First-principles data

r2SCAN+D3(BJ) gives an atomically thin sheet of Mg2BrI3 (Pm) (3 layers) an electron effective mass of 0.42 electron masses.
PBEsol+D3 predicts that CdZn2Mg3Se3Te3 (Cm) has an electron effective mass of 0.14 electron masses.
PBEsol+D3(BJ) gives Mg6SSe5 (P31m) an electron effective mass of 0.20 electron masses.
PBEsol gives Zn2Ge2P3Sb (C2) (remark: doubtful) an electron effective mass of 0.09 electron masses.
r2SCAN-L predicts that AgBO2 (C2/c) has an electron effective mass of 0.66 electron masses.
r²SCAN gives HgZn2Te3 (I-4m2) an electron effective mass of 0.07 electron masses.
r²SCAN predicts that HfBi2FeO6 (P21/c) has an electron effective mass of 0.79 electron masses.
PBEsol+D3(BJ) gives Ca2RbCsAs2 (P4mm) an electron effective mass of 0.24 electron masses.
mBEEF predicts that GaBSi4P2 (I-4) (remark: doubtful) has an electron effective mass of 0.33 electron masses.
r²SCAN predicts that La8Te3S9 (C2) has an electron effective mass of 0.76 electron masses.
BLYP gives PtPdF8 (Imm2) an electron effective mass of 3.09 electron masses.
r²SCAN gives TiZnAg2Se4 (C2) an electron effective mass of 0.79 electron masses.